Calculated properties

When a Pca2_1 HfO₂ (001) slab in vacuum (6 cation layers) (polar axis c, 1×2 cell, with 2 × (OH⁻ added on the positive face and H⁺ added on the negative face), doped with 2 Dy for Hf and 1 O vacancy per 52 Å² cell, dopants in the outermost cation layer at the polarization's positive face) is calculated with r2SCAN+rVV10 (remark: not checked against measurements; includes a lasting rearrangement of the host), the solution energy (taking up bixbyite Dy2O3 and giving off monoclinic HfO2) is -0.307 eV per Dy.